CdFe2O4 (I41/amd), neutral F interstitial, 28-atom cell, from the pure elements
functional: r2SCAN
E_f: -0.8 eV

orthorhombic copper metagermanate
functional: HSE06+D3(BJ)
remark: not the ground state
highest spin moment of any atom: 0.775 μ_B

Cd2HgTe3(100) slab (Pmn21, No. 31), d_slab = 9.2 Å
functional: PET-OMat-S (machine-learned potential)
surface energy γ: 0.2 J/m2

Ni6Cu3Sn2Sb (P-3m1, No. 164)
functional: PET-OMat-S (machine-learned potential)
ΔE_f: -0.1 eV per atom

AlB7P6As2 (P3m1, No. 156), neutral B-on-P antisite (B_P) (site 1 of 6), calculated in a cell of 48 atoms
functional: MS1
D(E) averaged from about 0.4 eV below to about 0.4 eV above E_F: 0.071 states/eV per atom

Pt2SSe2Te (P21), sheet, 3 layers
functional: rev-vdW-DF2
remark: doubtful
ionization energy: 5.7 eV

Co2ZrSi2 (I4/mmm, No. 139), Hf atom occupying a Co lattice site (Hf_Co), on 1 of 10 sublattice sites
functional: MACE-MPA-0 (machine-learned potential)
energy of substitution: 1.8 eV

YGaAl6N8 (P-42m), Ba substituting for Y, 1 in 4
functional: HSE06
remark: doubtful: it includes the strain energy of another functional's geometry
energy of substitution: 6.4 eV

Ti4Nb3N7 (C2/m, No. 12)
functional: HISS
D(E) averaged from about 0.4 eV below to about 0.4 eV above E_F: 0.272 states/eV per atom

ZrRuPdGa (I-4m2), (100) surface, 4.2 Å film
functional: PBEsol
work function φ: 4.0 eV

Hf2Au3(100) slab (P4/nmm, No. 129), d_slab = 7.0 Å
functional: PBEsol
D(E) averaged from about 0.2 eV below to about 0.2 eV above E_F: 0.647 states/eV per atom

ScNi4Au (F-43m, No. 216), neutral Ni-on-Au antisite (Ni_Au), calculated in a cell of 24 atoms
functional: HISS
D(E) averaged from about 0.4 eV below to about 0.4 eV above E_F: 0.304 states/eV per atom
degree of spin polarisation around E_F: -16.88 %
cell spin magnetic moment: 8.995 μ_B
highest spin moment of any atom: 1.064 μ_B

Ta3Nb4Co6(10-11) slab (R-3m, No. 166), d_slab = 4.2 Å
functional: r2SCAN
remark: doubtful: the cells may be in different spin or electronic states, so their differences needn't come from the stated change
surface energy γ: 2.9 J/m2

CaZrP2(11-20) slab (R3m, No. 160), d_slab = 9.4 Å
functional: PBEsol
work function φ: 3.9 eV

Ca2SF2(10-11) slab (P-3m1, No. 164), d_slab = 9.0 Å
functional: PBEsol
electron affinity (EA): 1.2 eV

MnFeCo3Ni3 (Pmmm), Cu substituting for Mn, 1 in 4
functional: PET-OMat-S (machine-learned potential)
energy of substitution: 0.5 eV

Ta4CoSi (I422)
functional: PBEsol
D(E) averaged from about 0.4 eV below to about 0.4 eV above E_F: 0.831 states/eV per atom

ZrTiFe2Ir2Al2 (P-4m2, No. 115), neutral vacancy on the Ir sublattice (V_Ir), calculated in a cell of 32 atoms
functional: r2SCAN+rVV10
theoretical largest energy gap near the Fermi level: 0.420 eV

Ti6PdSb2 (P31m, No. 157), neutral vacancy on the Sb sublattice (V_Sb), 27-atom cell, chemical potentials of the pure elements
functional: r2SCAN
E_f: 4.2 eV

CsMnF4 (P4/n, No. 85), neutral vacancy on the F sublattice (V_F) (3-fold site), calculated in a cell of 24 atoms
functional: LDA
cell spin magnetic moment: 17 μ_B
highest spin moment of any atom: 4.762 μ_B

elemental ruthenium (Ru) (Fm-3m, No. 225)
functional: AM05
theoretical band gap: 0.0 eV
experimental value: Ru (hexagonal, P63/mmc): band gap 0 eV (a metal, no gap)

Sc5RhGa4 (P4/mmm)
functional: r2SCAN-L
theoretical band gap: 0.0 eV

Sr4TiRuO8 (Cmmm, No. 65)
functional: HSE06
highest spin moment of any atom: 1.509 μ_B

α-dibismuth tritelluride, Ta atom occupying a Bi lattice site (Ta_Bi), on 1 of 14 sublattice sites
functional: vdW-DF2
remark: doubtful: it includes the strain energy of another functional's geometry
energy of substitution: 1.1 eV